DFT results

SnPtSe4, atomically thin sheet; rev-vdW-DF2; conduction band minimum below the vacuum level 4.86 eV
TiSe2O6 (space group P21/c); B3LYP; theoretical band gap 4.32 eV
ScCo2Si2 (space group I4/mmm, No. 139), (100) slab, 3.7 Å film; DFT (PBE); electronic DOS in a window of about ±0.2 eV centered on the Fermi energy 0.922 states/eV per atom
NaHS (space group P21/m), (100) surface, 11.3 Å film; hybrid DFT (HSE06); theoretical band gap 4.01 eV
MoS2, sheet, under +1.5% of biaxial strain in its plane; DFT (PBE); VBM depth below vacuum 5.89 eV
SnSi2 (space group P3m1, No. 156), neutral V(Sn) center (site 1 of 4), 36-atom cell; DFT (PBEsol); electronic DOS in a window of about ±0.4 eV centered on the Fermi energy 0.225 states/eV per atom
NbCo2 (space group R-3m, No. 166), Ni(Co) center (site 2 of 2), under +0.5% of biaxial strain in the (111) plane, 6.25% Ni; DFT (PBEsol); electronic DOS in a window of about ±0.4 eV centered on the Fermi energy 1.511 states/eV per atom
Sn2GeSi (space group P3m1, No. 156); DFT (PBEsol) (remark: doubtful); electronic DOS in a window of about ±0.4 eV centered on the Fermi energy 0.133 states/eV per atom